Formula & Symmetry & Case & Functional & Remark & Formation energy [eV] \\
\hline
orthorhombic WInO$_{4}$ & Cmmm, No. 65 & neutral antisite In on the W sublattice, 24 atoms per supercell, pure elements as reference & PET-MAD-S 1.6 (machine-learned potential) & - & 0.3 \\
rhombohedral Mn$_{3}$WO$_{6}$ & R$\bar{3}$, No. 148 & neutral antisite Mn on the W sublattice (site 1 of 2), 40 atoms per supercell, pure elements as reference & r2SCAN+rVV10 & not the ground state & 1.0 \\
orthorhombic TaNb$_{2}$W$_{4}$Mo & Pmmm, No. 47 & neutral antisite Mo on the Ta sublattice, 32 atoms per supercell, pure elements as reference & PET-MAD-S 1.6 (machine-learned potential) & - & 0.1 \\
orthorhombic Sc$_{2}$PbZrO$_{6}$ & Pmn2$_{1}$, No. 31 & neutral Zr-site vacancy, 40 atoms per supercell, pure elements as reference & BEEF-vdW & doubtful: it includes the strain energy of another functional's geometry & 10.8 \\
hexagonal Zr$_{4}$AlC$_{3}$ & P6$_{3}$/mmc, No. 194 & neutral C interstitial, 48 atoms per supercell, pure elements as reference & DFT-r2SCAN & - & 0.3 \\
cubic LiScNiSi & F$\bar{4}$3m, No. 216 & neutral antisite Li on the Sc sublattice, 32 atoms per supercell, pure elements as reference & DFT-HSE06 & doubtful: it includes the strain energy of another functional's geometry & 1.7 \\
Ti4WC4N & R-3m & neutral N-on-C antisite (next to 3 Ti and 3 W), 40-atom cell, from the pure elements & SG4 & doubtful: it includes the strain energy of another functional's geometry & -1.3 \\
BaSn2F5I & Pmma & neutral F vacancy (site 2 of 3), 36-atom cell, from the pure elements & SevenNet-0 (machine-learned potential) & - & 3.9 \\
Zr5Si4 & P63/mcm & neutral Zr vacancy (7-fold site), 36-atom cell, Si-rich & DFT-PBEsol & - & 2.4 \\
TaCuGe & Pnma & neutral Ta vacancy, 24-atom cell, from the pure elements & DFT-PBEsol & - & 1.7 \\
TiSn2TaSe8 & C2/m & neutral Sn-on-Se antisite (site 3 of 4), 24-atom cell, from the pure elements & PET-OMAD-S (machine-learned potential) & doubtful: it includes the strain energy of another functional's geometry & 0.9 \\
cubic NbFeNiGa & F$\bar{4}$3m, No. 216 & neutral Fe-site vacancy, 32 atoms per supercell, pure elements as reference & SevenNet-l3i5 (machine-learned potential) & - & 0.2 \\